Computed values

| formula | symmetry | case | functional | result |
|---|---|---|---|---|
| Cu | Fm-3m | adsorbed Cl* on the (111) facet, unreconstructed stepped (332) surface, 11.7 Å wide terraces, close-packed B steps with triangular microfacets, Cl adsorbed in hcp hollows at the step every 7.6 Å, each bound to 1 edge Cu and 2 terrace Cu | DFT (PBEsol) | vertical distance above the unrelaxed step edge 1.78 Å; lateral offset from the unrelaxed step edge toward the lower terrace -1.31 Å; nearest Cl–Cu separation 2.29 Å |
| Mo | Im-3m | solute Al on the (110) surface, unreconstructed, with the step along [1-11], on the vicinal (5 4 -1) surface with terraces 11.5 Å wide, one Al per 8.1 Å of step, with Al attached to the step as an adatom | DFT (PBEsol) | vertical distance above the unrelaxed step edge -0.17 Å; lateral offset from the unrelaxed step edge toward the lower terrace 2.45 Å; nearest Al–Mo separation 2.59 Å |
| Ru | P63/mmc | adsorbed N* on the (0001) facet, stepped (01-19), unreconstructed, step type: A (close-packed, square microfacet), step sequence: alternating A/B, avg. terrace width: 10.5 Å, N line density: 1 per 8.1 Å of step, N site: fcc hollow at the step, bonded neighbors: 2 Ru (terrace) + 1 Ru (step foot) | DFT (PBEsol) | vertical distance above the unrelaxed step edge -1.01 Å; lateral offset from the unrelaxed step edge toward the lower terrace 3.22 Å; nearest N–Ru separation 1.91 Å |
| Pt | Fm-3m | adsorbed atomic S on the (111) surface, unreconstructed, with the A step (close-packed, with a square microfacet), on the vicinal (557) surface with terraces 13.6 Å wide, one S per 8.3 Å of step, with S at the step, bonded to 1 Pt of the step's edge | DFT (PBEsol) | vertical distance above the unrelaxed step edge 1.73 Å; lateral offset from the unrelaxed step edge toward the lower terrace 0.85 Å; nearest S–Pt separation 2.10 Å |